Computed values

## rhombohedral ZnSiCS in R3m, rhombohedral
PBEsol results
elastic constant C13: 64.45 GPa
elastic constant C33: 313.9 GPa
elastic constant C44: 65.78 GPa
Poisson's ratio (Hill average): 0.245
longitudinal speed of sound in a polycrystal: 7.789 km/s
transverse speed of sound in a polycrystal: 4.526 km/s

## In3Ga4AlN8 in Pm, C substituting for N (site 4 of 8), 12.5% C
LDA results
remark: doubtful
net spin moment of the cell: 0.145 μB
largest spin moment on one atom: 0.078 μB

## zinc blende ZnS in F-43m, neutral Zn interstitial, 32-atom cell, Zn-rich
PET-OMat-S (machine-learned potential) results
formation energy: 3.63 eV

## orthorhombic TiW2(010) slab in Cmmm, orthorhombic, 20.2 Å film
PBEsol results
work function: 4.64 eV

## tetragonal Cu6PtGa in P4/mmm, tetragonal, point defect V_Cu^{0} (next to 8 Cu and 4 Ga), 32-atom cell
PBE results
mean outward shift of the defect site's first shell of neighbours: -0.025 Å
largest shift of a host atom: 0.042 Å

## orthorhombic CoSbO4(110) slab in Imma, orthorhombic, 6.3 Å film
PET-MAD-S 1.6 (machine-learned potential) results
surface energy: 1.22 J/m2

## orthorhombic PdNiGaAs in Pmn21, orthorhombic
r2SCAN+rVV10 results
volume: 14.7 Å³/atom

## tetragonal In2BAlN4(100) slab in I-4, tetragonal, 4.6 Å film
PET-MAD-S 1.6+D3(BJ) (machine-learned potential) results
surface energy: 1.93 J/m2

## monoclinic W6Mo in C2/m, monoclinic, point defect V_W^{0} (next to 2 Mo and 6 W), 28-atom cell
r2SCAN results
density of states within about 0.4 eV of the Fermi level: 0.459 states/eV per atom

## TiVO4 in Cmmm, neutral Ti vacancy, 24-atom cell, from the pure elements
PBE results
formation energy: 7.71 eV

## Ag in R-3m, (0001) surface, 7.0 Å film
MEAM (force field) results
surface energy: 0.82 J/m2
experiment: Ag (Fm-3m): mean surface energy 1.14 J/m²

## monoclinic TiIrBr6 in C2, monoclinic
r2SCAN+rVV10 results
magnetic moment: 0.12 μB/atom

## La2H5 in I41/amd, F substituting for H (14-fold site), 5% F
PBEsol results
density of states within about 0.4 eV of the Fermi level: 0.177 states/eV per atom

## monoclinic As2Se3 in C2/m, monoclinic, nanosheet, 2 layers
HSE03 results
electron affinity: 4.35 eV

## tetragonal ScIn2AlN4 in P-42m, tetragonal, point defect Hg_Al, 1 in 4
HSE06+D3(BJ)-ATM results
theoretical widest gap near the Fermi level: 1.169 eV
theoretical gap between filled and empty levels: 0.262 eV
net spin moment of the cell: 1 μB
largest spin moment on one atom: 0.166 μB

## cubic Ta3Pb in Pm-3n, cubic, point defect Nb_Ta, 16.7% Nb
LDA results
remark: doubtful
density of states within about 0.4 eV of the Fermi level: 0.911 states/eV per atom

## orthorhombic LaPd2P2 in Fmmm, orthorhombic
r2SCAN results
volume: 17.6 Å³/atom

## scheelite-type AgReO4(001) slab, 5.7 Å film
SevenNet-l3i5 (machine-learned potential) results
surface energy: 0.12 J/m2

## ordered In0.5Ga0.5Te, point defect Pb_Ga in a sheet, 1 in 9
PBE+D3(BJ) results
remark: doubtful: it includes the strain energy of another functional's geometry
substitution energy: 1.05 eV

## ZrAgZnC2 in I-4m2, (100) surface, 6.1 Å film
PBE results
work function: 3.58 eV

## tetragonal Co2NiCu(100) slab in I4/mmm, tetragonal, 5.1 Å film
PBEsol results
mean distance to the nearest neighbour: 2.416 Å
distance between the film's outermost nuclei: 3.495 Å
shortest distance between two atoms: 2.401 Å

## rhombohedral Cu3TaSeS3 in R3m, rhombohedral
LDA results
hole mass (harmonic mean over directions): 0.736 m_e

## hexagonal TaPbS2 in P63/mmc, hexagonal
LDA results
lattice constant a: 3.301 Å
lattice constant c: 17.64 Å
experiment: a = 3.3 Å (hexagonal)

## trigonal Ga2CO in P3m1, trigonal, point defect V_C^{0}, 36-atom cell, from the pure elements
PBEsol results
formation energy: -0.49 eV